compound & symmetry & functional & computed band gap [eV] \\
\hline
NaCoAsO4 & R-3 & r2SCAN meta-GGA & 1.16 \\
LaAg$_2$O$_4$ & I4$_1$/a & r2SCAN meta-GGA & 0.39 \\
PbCdS2 & R-3m & HSE06 with spin-orbit coupling & 1.39 \\
NaAuSc$_2$O$_4$ & P-3m1 & HSE06 hybrid DFT & 3.17 \\
gadolinium oxychloride (GdOCl) & P4/nmm & r2SCAN meta-GGA & 4.44 \\
KAuTe & Pmma & HSE06 hybrid DFT & 2.13 \\
Pb2ZnWO6 & R-3 & DD-r²SCANH with spin-orbit coupling & 3.67 \\
RhPSe & P2$_1$3 & r2SCAN meta-GGA & 1.37 \\
Tl$_2$MgO$_4$ & P4$_1$22 & HSE06 hybrid DFT & 1.17 \\
sodium dititanate (Na$_2$Ti$_2$O$_5$) & Fdd2 & r²SCAN+U & 4.57 \\
vanadium monoxide (VO) & Pmmn & HSE06+D3 & 3.29 \\
Cs$_2$LiInF$_6$ & R-3m & HSE06 hybrid DFT & 7.71 \\
calcium magnesium orthosilicate (CaMgSiO$_4$) & P-1 & DD-r²SCANH & 8.42 \\
Ca(H2SO4)(SO4)·H2O & P-1 & r²SCAN+rVV10 & 6.46 \\
NaMoOF$_2$ & Imma & HSE06 hybrid DFT & 2.30 \\
BaLu$_2$PdO$_5$ & P4/mbm & HSE06 hybrid DFT & 3.71 \\
CsPbI3 & Cmcm & r²SCAN+rVV10 & 2.67 \\
CsCr$_3$O$_8$ & P-3m1 & HSE06 hybrid DFT & 3.14 \\
CaAu$_2$Ga$_2$ & I4/mmm & r2SCAN meta-GGA & 0.00 \\
La4Pt3Ge4 & C2/m & r2SCAN meta-GGA & 0.00 \\
LiScIr$_2$H$_6$ & Fm-3m & r2SCAN meta-GGA & 0.00 \\
chromium arsenate (CrAsO$_4$) & Cm & r²SCAN+U & 0.48 \\
K3Cu3As2 & R-3m & HSE06 hybrid DFT & 2.03 \\
RbInSiSe$_4$ & I-4 & HSE06 hybrid DFT & 2.89 \\